Computed values

PBEsol gives ScPtZn (Cmcm) a density of states within about 0.4 eV of the Fermi energy of 0.490 states/eV per atom.
BEEF-vdW predicts that a barium dopant on a lanthanum site (Ba<sub>La</sub>) in La<sub>2</sub>Ni<sub>2</sub>Au (Cmmm) (dopant: Ba, 25%) has a density of states within about 0.4 eV of the Fermi energy of 0.775 states/eV per atom.
WC gives a manganese dopant on a tin site (Mn<sub>Sn</sub>) in Sc<sub>3</sub>SnO (C2/m) (1/6 substitution) a density of states within about 0.4 eV of the Fermi energy of 0.752 states/eV per atom, a spin polarisation near the Fermi level of -6.40 %, a net magnetic moment of the simulation cell (spin only) of 0.544 μB and a maximum spin magnetic moment on a single atom of 2.560 μB.
MS-PBEl gives a tantalum dopant on a vanadium site (Ta<sub>V</sub>) in YV<sub>4</sub>Fe<sub>8</sub> (I4/mmm) (1/8 substitution) (remark: doubtful) a density of states within about 0.4 eV of the Fermi energy of 0.860 states/eV per atom, a spin polarisation near the Fermi level of -3.68 %, a net magnetic moment of the simulation cell (spin only) of 18.19 μB and a maximum spin magnetic moment on a single atom of 1.885 μB.
PBEsol gives Au<sub>2</sub>Sb (P6<sub>3</sub>/mmc) a density of states within about 0.4 eV of the Fermi energy of 0.376 states/eV per atom.
r2SCAN gives a neutral missing palladium atom (Va<sub>Pd</sub>) in V<sub>3</sub>PdCu (I4mm) (25 atoms per supercell) a density of states within about 0.4 eV of the Fermi energy of 0.878 states/eV per atom.
SOGGA predicts that LaCoNiGa<sub>5</sub> (Imm2) has a density of states within about 0.4 eV of the Fermi energy of 0.420 states/eV per atom.
r2SCAN+rVV10 predicts that a nickel dopant on a zinc site (Ni<sub>Zn</sub>) in Sr<sub>3</sub>Pt<sub>7</sub>Zn<sub>2</sub> (C2/m) (1/6 substitution) has a density of states within about 0.4 eV of the Fermi energy of 0.491 states/eV per atom.
LDA predicts that Sn substituting for Te in 1T-NbTe2 (P-3m1) (25% Sn) has a density of states within about 0.4 eV of the Fermi energy of 0.602 states/eV per atom.
optB88-vdW predicts that a vanadium dopant on an iridium site in A15 Nb<sub>3</sub>Ir (1/8 substitution) has a density of states within about 0.4 eV of the Fermi energy of 0.822 states/eV per atom.
vdW-DF gives a rhenium dopant on a molybdenum site (Re<sub>Mo</sub>) in VMoC (P3m1) (dopant: Re, 16.7%) a density of states within about 0.4 eV of the Fermi energy of 0.506 states/eV per atom.
r2SCAN gives Pd substituting for Cu (6-fold site) in ScCu5 (P6/mmm) (6.67% Pd) a density of states within about 0.4 eV of the Fermi energy of 0.512 states/eV per atom.
HSE06 gives an indium dopant on a tin site (In<sub>Sn</sub>) in TiPt<sub>6</sub>Sn (P4/mmm) (1/4 substitution) a density of states within about 0.4 eV of the Fermi energy of 0.295 states/eV per atom.
HSE06 gives Ba<sub>2</sub>LaPd<sub>4</sub>Sn<sub>3</sub> (C222) a density of states within about 0.4 eV of the Fermi energy of 0.479 states/eV per atom.
HSE06 gives La<sub>2</sub>CrGa<sub>6</sub> (Fm-3m) (remark: not the ground state) a density of states within about 0.4 eV of the Fermi energy of 0.297 states/eV per atom, a spin polarisation near the Fermi level of -9.25 % and a maximum spin magnetic moment on a single atom of 3.281 μB.
HSE06 predicts that Ba<sub>3</sub>Zn<sub>2</sub>Ge<sub>2</sub> (Immm) has a density of states within about 0.4 eV of the Fermi energy of 0.395 states/eV per atom.